Simulation summary

NaLiCuAs (space group Ama2); DFT-PBEsol; Li–neighbour distance averaged over the 15 closest atoms 3.157 Å